Simulation summary

formula; symmetry; system; theory; remark; result
L21 NbRu2Al; -; under biaxial strain of +0.5% in the (001) plane; PET-OMat-S (machine-learned potential); -; "E(ε) − E(0) 0.919 meV per atom; mean biaxial stress (tension positive) 2.011 GPa"
Sn3TeSe8; #166; applied [11-20]–[0001] shear of +1.5%; BEEF-vdW; -; "E(ε) − E(0) 0.050 meV per atom; shear stress τ 0.034 GPa"
Sn4Ge7Si; P3m1; -3% biaxial strain in the (0001) plane, other dimensions held; MACE-MPA-0 (machine-learned potential); -; "E(ε) − E(0) 22.45 meV per atom; mean biaxial stress (tension positive) -4.795 GPa"
La3NOS2; C2/m; +2.25% shear strain between [100] and [010]; DFT (r2SCAN); -; "E(ε) − E(0) 1.515 meV per atom; shear stress τ 0.946 GPa"
Hf2S; #194; under uniaxial strain of +1.2% in the [11-20] direction; optPBE-vdW; -; "E(ε) − E(0) 1.163 meV per atom; uniaxial stress (tension positive) 1.730 GPa"
HfMo2O8; #164; (0001) biaxial strain, ε_∥ = -3.6%, ε_⊥ = 0; rVV10; doubtful: it relaxed to a cell whose proportions differ from the given one's by over 8%; "E(ε) − E(0) 26.02 meV per atom; mean biaxial stress (tension positive) -7.781 GPa"
K2Cd2OSe2; C2/m; +3% biaxial strain in the (010) plane, other dimensions held; r2SCAN+rVV10; -; "E(ε) − E(0) 9.020 meV per atom; mean biaxial stress (tension positive) 1.823 GPa"
Mg5ZnS2Te4; P3m1; +2.4% biaxial strain in the (0001) plane, other dimensions held; DFT (PBEsol); -; "E(ε) − E(0) 9.637 meV per atom; mean biaxial stress (tension positive) 2.139 GPa"